{"compound": "hydroxylated monoclinic HfO2(-111), with 2.3 terminal OH and 2.3 bridging OH per nm², then modified (OH replaced by F: 3.1 per nm²)", "system": "recoil ejection of HfF2 from the surface, kick along the outward normal to the group HfF2 as a whole with ligands that it shared with its neighbours, which has 5 Hf-O and 1 F-Hf bonds to the surface and whose Hf lies 1.85 Å below the highest atom, 1.31 nm² cell at 0 K", "method": "r2SCAN", "avg. Bader charge (bonded O neighbors, pre-kick) [e]": -1.31}